DFT results

- monoclinic zirconium dioxide [P21/c], Zr-site Li (Li_Zr), charge -1, atom: Zr with 6 O at 2.05 to 2.23 Å, 3.7 Å from the defect: DFT (r2SCAN) ground-state partial charge on zirconium from Bader analysis 2.62 e, Zr Bader charge variation ΔQ with respect to the perfect lattice -0.04 e